Compound	Functional	Remark	Log10 of an upper bound on the high-pressure rate constant in s⁻¹ (200 °C)	Log10 of an upper bound on the high-pressure rate constant in s⁻¹ (300 °C)	Log10 of an upper bound on the high-pressure rate constant in s⁻¹ (400 °C)
gas-phase reaction Ti(CH2SiMe3)(NMe2)3 → Ti(NMe2)3 + CH2SiMe3	a collision-limit estimate on r2SCAN-D4//PBE0-D3(BJ)	not checked against measurements	-9.5	-4.3	-0.6
the gas-phase reaction GeF4(PMe3) → GeF4 + PMe3	a collision-limit estimate on ωB97M-V//PBE0-D3(BJ)	not checked against measurements	9.4	10.9	11.9
gas-phase reaction NiCl2(NMe3) → NiCl2 + NMe3	a collision-limit estimate on ωB97M(2)//PBE0-D3(BJ)	not checked against measurements	1.6	4.3	6.2
gas-phase reaction GaCl(NMe2)2 → Ga(NMe2)2 + Cl	a collision-limit estimate on ωB97M-V//PBE0-D3(BJ)	not checked against measurements	-32.0	-23.4	-17.4
gas-phase reaction ZrF(OMe)3 → Zr(OMe)3 + F	a collision-limit estimate on ωB97M(2)//PBE0-D3(BJ)	not checked against measurements	-52.9	-40.5	-31.8
gas-phase reaction SeCl(NEtMe) → SeCl + NEtMe	a collision-limit estimate on ωB97M(2)//PBE0-D3(BJ)	not checked against measurements	-7.6	-3.1	0.1
gas-phase reaction MgClI → MgCl + I	a collision-limit estimate on ωB97M(2)//PBE0-D3(BJ)	not checked against measurements	-19.0	-12.9	-8.6
gas-phase reaction FeCp2 → FeCp + Cp	a collision-limit estimate on PBE0-D3(BJ)	not checked against measurements; a ground state's spin is unsure	-18.9	-11.6	-6.5
the gas-phase reaction CH2I2 → CHI2 + H	a collision-limit estimate on CCSD(T)//PBE0-D3(BJ)	not checked against measurements	-27.4	-19.6	-14.1
gas-phase reaction SiMe3I → SiMe3 + I	a collision-limit estimate on PBE0-D3(BJ)	not checked against measurements	-19.9	-13.6	-9.1
gas-phase reaction Ca(NMe2)2 → Ca(NMe2) + NMe2	a collision-limit estimate on ωB97M(2)//PBE0-D3(BJ)	not checked against measurements	-8.7	-3.9	-0.5
gas-phase reaction WF4(OH)2 → WF3(OH)2 + F	a collision-limit estimate on PBE0-D3(BJ)	not checked against measurements	-32.1	-23.6	-17.6